First-principles data

Formula; Space group; System; Theory; Result; measured
barium tantalum oxide Ba3Ta5O15; P4/mbm, #127; -; r2SCANh; calculated bandgap energy 0.00 eV; -
cubic calcium zirconate; Pm-3m, #221; -; r2SCAN0; "calculated lowest direct bandgap 6.52 eV; calculated energy gap including spin-orbit interaction 6.06 eV; crystallographic density Dx 4.35 g/cm^3; decomposition energy ΔEd (compound minus competing phases) 196 meV atom⁻¹"; CaZrO3 (perovskite type, Pnma): density 4.621 g/cm³ (X-ray cell volume)
manganese cobalt silicide Mn3CoSi4; R3, #146; -; DFT (r2SCAN); formation energy from the elements -0.34 eV atom⁻¹; -
CrF3; R-3c; -; r2SCAN+rVV10; "crystallographic density Dx 4.01 g/cm^3; atomisation energy per atom 4.73 eV atom⁻¹"; density 3.8 g/cm³ (288 to 298 K), cohesive energy 4.35 eV per atom (heats of formation)
Mn6RhPt intermetallic; P4/mmm, #123; -; DFT (r2SCAN); "modulus of elasticity in shear 77 GPa; elastic modulus (E) 192 GPa"; -
Sr3Si4P6; P21/m; -; DFT (r2SCAN); calculated bandgap energy 0.80 eV; -
lithium magnesium nitride (LiMgN); Pnma, #62; (011) surface; DFT (r2SCAN); E_vac − E_VBM 3.31 eV; -
vanadium ruthenium silicide V3Ru4Si; R-3m, #166; -; r2SCAN with spin-orbit coupling in second variation; orbital moment mL of the most magnetic atom calculated with r²SCAN 0.004 μB; -